DFT results

r²SCAN+rVV10 run on Rb2TeCl6 (100) [Fm-3m]/MgTe2 (100) [Pa-3] finished: ideal work of separation = 0.268 J/m2, shortest interfacial contact distance = 2.57 Å, interfacial dipole = -1.64 eV